Q: What does r²SCAN molecular dynamics give for one impact of a neutral 50 eV Ar atom on Si(111):H (one H per top Si atom) after exchange of 5.2 H per nm² for F (incidence: normal, impact parameters: 1.28 Å (F, 1.6 Å above origin) and 1.25 Å (Si, 0.1 Å below origin), slab temperature: 0 K, depth origin: topmost host atom, positive downward) (remark: one trajectory, not a mean)?
A: The projectile depth at 0.8 fs is -4.52 Å, the projectile depth at 5 fs is -3.88 Å, the projectile depth at 9.2 fs is -3.23 Å, the projectile depth at 13.4 fs is -2.59 Å, the projectile depth at 17.8 fs is -1.98 Å and the projectile depth at 22.5 fs is -1.36 Å.